Formula, Space group, Case, Theory, Remark, Result
gaseous GeMe3(CF3), -, name: trimethyl(trifluoromethyl)germane, B2GP-PLYP-D3(BJ)//ωB97X-D3(BJ), not checked against measurements, vertical ionization energy 10.80 eV; ionization energy (adiabatic) 9.45 eV
"amorphous mixed oxide of indium, gallium and zinc in the atomic proportions 10:1:1", -, "H atom (neighbours In at 1.89 Å (which has 5 O), In at 1.95 Å (4 O), In at 2.44 Å (5 O); nearest O at 2.43 and 2.54 Å) at interstitial H (charge -1; as H on metal; nearest metals In at 1.9 Å, In at 1.9 Å, In at 2.4 Å, Zn at 2.7 Å and In at 3.0 Å)", r2SCAN, "such values missed their lab check, which had only other elements; a learned potential made the glass; usually not the lowest form at this charge", ²H quadrupole coupling constant C_Q 0.061 MHz; electric field gradient asymmetry parameter 0.24
"Cu interstitial in hydrogenated amorphous silicon carbonitride (a-SiCN:H, 21 at.% H)", -, mean over cells' lowest sites, r²SCAN+rVV10 on r²SCAN geometries, not checked against measurements; the glass is a bond-switching model; the guest binds to a flaw of the glass in some cells; an electronic state is unsure; inside a band, (2+/1+) charge transition level above the VBM -0.50 eV
aqueous oxidation of the Ge-Ge bond of GeH(SiH3)2-GeH3 (a cluster model of SiGe) by peracetic acid, -, "3 further explicit waters, etchant at 1 mol/L, one-step oxidation", ωB97M-V/SMD//B3LYP-D4, "this method missed its lab check; B3LYP-D4 and ωB97M-V disagree, so the saddle may be misplaced; probably too high, as this functional overestimates saddles with a long O-O bond; ωB97M-V's barriers for Ge and SiGe are far above those from measured etch rates", "activation free energy at 25 °C (largest rise from the reactants or any earlier minimum) 155.7 kJ/mol; base-10 logarithm of the per-bond Eyring rate in s⁻¹ at 25 °C and an etchant concentration of 1 mol L⁻¹ -14.5; log k2 (Eyring, per bond, k2 in M⁻¹ s⁻¹, 25 °C, infinite dilution) -14.5"
Si-O bond breaking by H2PO4⁻(aq) in SiO2 modeled as a Si(OSiH3)3-OH cluster, -, "3 further explicit waters, etchant at 1 mol/L, associative path", ωB97M-V/SMD//B3LYP-D4, this method missed its lab check, "electronic energy of the pre-reaction complex with respect to the separated reactants -50.8 kJ/mol; electronic energy change from the separated reactants to the first transition state (forming the Si-O bond) -29.8 kJ/mol; E_elec rel. to isolated reactants (INT, adduct) -45.5 kJ/mol; relative electronic energy of transition state 2 (Si-O scission and H transfer, separated reactants as zero) -11.6 kJ/mol; electronic energy of the product complex relative to the isolated reactants -51.3 kJ/mol"
isolated neutral Li–Tc diatomic system, -, "lowest electronic state found, spin-unrestricted", scalar-relativistic r²SCAN, -, 2M_S at R = 1.5 Å 4; 2M_S at R = 1.6 Å 4; 2M_S at R = 1.8 Å 4; 2M_S at R = 2 Å 4; 2M_S at R = 2.2 Å 4
indium phosphide, F-43m, "tin on an indium site at an antiphase domain boundary lying on (110), after sliding sideways from the ideal structure, charge +1", r2SCAN, -, Bader charge of Sn at the site nearest the fault plane 0.69 e; nearest-neighbour distance of Sn at the site closest to the fault plane 2.535 Å; QTAIM charge of Sn at a site remote from the fault 1.06 e; shortest interatomic distance to Sn at a site far from the fault 2.542 Å
the gas-phase reaction Hf(MeCp)2Me(OMe) → Hf(MeCp)2HMe + HCHO, -, -, PBE0-D3(BJ), not checked against measurements, "molar enthalpy of reaction, Δ_rH_m, at 298 K 238.2 kJ/mol; entropy of reaction, ΔS_rxn (T = 298 K, P = 1 bar) 159 J/(mol K)"
dissociation step *CH2CHCHCO → *CH2CHCH + *CO on the (211) facet of Ir, -, -, harmonic transition-state theory on optB88-vdW//rev-vdW-DF2, the same calculation in rev-vdW-DF2 missed its lab check on barriers; the saddle is mainly another motion than the bond's breaking, "log10 k_fwd (s⁻¹) at 200 °C 9.2; log10 k_fwd (s⁻¹) at 300 °C 9.7; log10 k_fwd (s⁻¹) at 400 °C 10.1; log10(k_rev/s⁻¹) at 300 °C, per site at unit coverages -0.4; log10 of the probability of reaction per surface impingement from the gas at 300 °C 0.0"
amorphous In-Zn mixed oxide with a molar In-to-Zn ratio of 1:5, -, "Zn atom (bonded to 4 O and 1 H; to 4 O without the defect; 1.86 Å from the defect) at an O vacancy holding one H (charge -1; as H on metal; the missing O was bonded to 4 Zn; nearest metals Zn at 1.8 Å, Zn at 1.9 Å, Zn at 2.1 Å, Zn at 2.7 Å and Zn at 3.1 Å)", r2SCAN, "not checked against measurements; a learned potential made the glass; it may ionize in a larger cell; metals trap two of the electrons, and in HSE06 such forms are almost never as stable as charge +1; without the cell's charged background, about 0.2 eV higher per unit of positive charge; with the core hole its sign may differ", initial-state Zn 1s core-level binding energy shift relative to the Zn average in the defect-free film 0.64 eV; change in the atom's initial-state Zn 1s binding energy on introducing the defect 0.38 eV
isolated neutral Na–Zr diatomic system, -, lowest electronic state found, scalar-relativistic r²SCAN, -, HOMO level at 1.1 Å separation -3.02 eV; HOMO level at 1.2 Å separation -3.00 eV; HOMO level at 1.3 Å separation -3.38 eV; HOMO level at 1.4 Å separation -3.45 eV; HOMO level at 1.5 Å separation -3.62 eV; HOMO level at 1.6 Å separation -3.58 eV
gaseous AlBr3(thf), -, name: tribromo(tetrahydrofuran)aluminium, ωB97M-V//ωB97X-D3(BJ), -, Br 4p character of the orbital vacated on vertical ionization 100 %; √⟨r²⟩ of the orbital emptied upon vertical ionization 2.5 Å
gas-phase dissociative electron attachment e⁻ + BCl(OH)2 → BCl(OH)⁻ (as loosely held pieces) + OH, -, -, B2GP-PLYP-D3(BJ)//ωB97X-D3(BJ), not checked against measurements, "Eth (thermochemical, 0 K) 4.32 eV"
non-crystalline TiO2 with 4.1 surface OH groups per square nanometer, -, "butanal adsorbed, 1.46 nm² cell, gas at 10 Pa", transition-state theory on optB88-vdW//r²SCAN+rVV10, not checked against measurements; one patch of a glass that a learned potential made, "log10 θeq of the intact molecule at 250 °C, neglecting reactions -2.5"
bare Mo(110), -, "Cl atom (bonded to Hf, and to Mo of the surface; one of 3 alike) of intact adsorbed HfCl4, coverage 0.89 per nm²", RPBE ΔSCF on r²SCAN+rVV10 geometries, not checked against measurements, Cl 2p3/2 binding energy plus the adsorbate-free surface's work function minus the 2p3/2 binding energy of Cl bonded to Hf in gaseous HfCl4 -2.50 eV
α-cristobalite SiO2(101) with 4.9 Q³ silanols/nm², -, "C atom (in C10H25HfN2O; bonded to 2 H, N and C; one of 2 alike) of the adsorbed product of the step O-Hf(NEtMe)3* + tBuOH → O-Hf(NEtMe)2(OtBu)* + HNEtMe (earlier: Hf(NEtMe)4 binds at O-H and loses NEtMe as HNEtMe), coverage 0.61 per nm²", HSE06 ΔSCF on r²SCAN+rVV10 geometries, not checked against measurements; the product may have lower forms, "C 1s chemical shift referenced to the carbon atom bonded to 2 H, N and C in the free tetrakis(ethylmethylamido)hafnium molecule -0.26 eV"